{"formula": "Li8PtO6 (10-11)", "sg": "No. 148", "case": "Li termination above O, from the bulk band edges", "xc": "HSE06", "CBM depth below vacuum [eV]": 0.66}
{"formula": "ZrS", "sg": "I41md", "case": "(103) surface, ending in Zr over ZrS, from the bulk band edges", "xc": "r2SCAN", "CBM depth below vacuum [eV]": 3.57}
{"formula": "Cu2HgSiTe2Se2 (110)", "sg": "No. 5", "case": "half a layer of Hg termination above Se, from the bulk band edges", "xc": "r2SCAN+rVV10", "CBM depth below vacuum [eV]": 4.36}
{"formula": "AuSeO3", "sg": "P-1", "case": "(100) surface, ending in O over Se and O, from the bulk band edges", "xc": "HSE06", "CBM depth below vacuum [eV]": 4.01}
{"formula": "BaNb8O14 (110)", "sg": "No. 55", "case": "Nb termination above 2 O, from the bulk band edges", "xc": "HSE06", "CBM depth below vacuum [eV]": 3.96}
{"formula": "CaLaPS", "sg": "R3m", "case": "(10-17) surface, ending in half a plane of S over Ca, from the bulk band edges", "xc": "HSE06", "CBM depth below vacuum [eV]": 3.39}
{"formula": "Ba3Bi2TeO9", "sg": "P-3c1", "case": "(0001) surface, ending in half a plane of Te over 3 O, from the bulk band edges", "xc": "r2SCAN", "CBM depth below vacuum [eV]": 1.63}
{"formula": "Sr3(BO3)As (0001)", "sg": "No. 194", "case": "half a layer of As termination above Sr, from the bulk band edges", "xc": "HSE06", "CBM depth below vacuum [eV]": 3.10}
{"formula": "SmFe3(BO3)4", "sg": "R32", "case": "(11-23) surface, ending in O over 2 O and B, from the bulk band edges", "xc": "r2SCAN+U", "remark": "4f levels left out", "CBM depth below vacuum [eV]": 4.25}
{"formula": "InCrO4F (001)", "sg": "No. 12", "case": "F termination above InO2, from the bulk band edges", "xc": "r2SCAN", "CBM depth below vacuum [eV]": 6.86}
{"formula": "Gd6MoO12 (0001)", "sg": "No. 148", "case": "3 O termination above 3 O and 3 Gd, from the bulk band edges", "xc": "r2SCAN", "CBM depth below vacuum [eV]": 3.55}
{"formula": "KTlBr4 (001)", "sg": "No. 52", "case": "2 Br termination above TlBr2, from the bulk band edges", "xc": "r2SCAN+rVV10", "CBM depth below vacuum [eV]": 5.29}
{"formula": "CdZnTeSe", "sg": "R3m", "case": "(01-18) surface, ending in half a plane of CdSe over ZnTe, from the bulk band edges", "xc": "r2SCAN+rVV10", "CBM depth below vacuum [eV]": 4.39}
{"formula": "Zn2AlO2N (100)", "sg": "No. 36", "case": "ZnO termination above AlN, from the bulk band edges", "xc": "HSE06", "CBM depth below vacuum [eV]": 3.16}
{"formula": "SrCa3F8 (110)", "sg": "No. 221", "case": "SrCaF4 termination above Ca2F4, from the bulk band edges", "xc": "HSE06", "CBM depth below vacuum [eV]": -0.82}
{"formula": "Cu2SiTe3 (010)", "sg": "No. 9", "case": "CuSiTe2 termination above Cu2Te2, from the bulk band edges", "xc": "r2SCAN+rVV10", "CBM depth below vacuum [eV]": 4.20}
{"formula": "layered hexagonal MgMoN2 (10-11)", "case": "Mo termination above N, from the bulk band edges", "xc": "r2SCAN", "CBM depth below vacuum [eV]": 2.82}
{"formula": "Ge-fresnoite (barium titanium germanate)", "sg": "No. 100", "case": "(110) slab, Ba termination above 2 O, from the bulk band edges", "xc": "r2SCAN", "CBM depth below vacuum [eV]": 1.06}
{"formula": "LuBiO3 (010)", "sg": "No. 62", "case": "half a layer of BiO termination above O, from the bulk band edges", "xc": "r2SCAN", "CBM depth below vacuum [eV]": 1.59}
{"formula": "Cu2In2Te3S (20-1)", "sg": "No. 5", "case": "Cu termination above S, from the bulk band edges", "xc": "HSE06", "CBM depth below vacuum [eV]": 4.45}
{"formula": "orthorhombic thallous nitrate (100)", "case": "O termination above O and NO2, from the bulk band edges", "xc": "HSE06", "CBM depth below vacuum [eV]": 3.02}
{"formula": "MgGe(PO4)2 (11-2)", "sg": "No. 12", "case": "2 O termination above PO2, from the bulk band edges", "xc": "r2SCAN", "CBM depth below vacuum [eV]": 3.92}
{"formula": "BaMgSi (101)", "sg": "No. 62", "case": "Ba termination above BaSi, from the bulk band edges", "xc": "HSE06", "CBM depth below vacuum [eV]": 1.88}
{"formula": "C26H22Bi2Br6S4 (010)", "sg": "No. 2", "case": "Br (out of C2Br) termination above 2 Br, H, H, C, Bi, Bi, H, H and CHS, from the bulk band edges", "xc": "HSE06", "CBM depth below vacuum [eV]": 3.30}
{"formula": "KCrP2S7", "sg": "C2", "case": "(10-1) surface, ending in S over S, P, S, KCrS3, S and P, from the bulk band edges", "xc": "HSE06", "CBM depth below vacuum [eV]": 3.57}
{"formula": "CaPdPt2O6 (021)", "sg": "No. 65", "case": "2 O termination above O, from the bulk band edges", "xc": "HSE06", "CBM depth below vacuum [eV]": 4.12}
{"formula": "Ga2GeO4 (010)", "sg": "No. 40", "case": "2 Ga termination above 3 O, from the bulk band edges", "xc": "r2SCAN", "CBM depth below vacuum [eV]": 2.54}
{"formula": "Na3Sr3GaP4 (10-10)", "sg": "No. 186", "case": "Sr termination above 2 Na, from the bulk band edges", "xc": "r2SCAN+rVV10", "CBM depth below vacuum [eV]": 1.40}
{"formula": "Ba7In2Se6F8 (010)", "sg": "No. 12", "case": "Ba7In2Se6F8 termination above Ba7In2Se6F8, from the bulk band edges", "xc": "HSE06", "CBM depth below vacuum [eV]": 2.54}
{"formula": "chalcopyrite-type ZGP (101)", "case": "half a layer of P termination above Zn, P and Ge, from the bulk band edges", "xc": "HSE06", "CBM depth below vacuum [eV]": 3.26, "expt.": "ZnGeP2 (I-42d): electron affinity = 3.58 eV"}
{"formula": "Sr2FeUO6 (001)", "sg": "No. 14", "case": "half a layer of Sr2O2 termination above 2 O, from the bulk band edges", "xc": "HSE06", "CBM depth below vacuum [eV]": 1.04}
{"formula": "ilmenite-type cobalt metatitanate (0001)", "case": "Co termination above 3 O, from the bulk band edges", "xc": "HSE06", "CBM depth below vacuum [eV]": 2.10}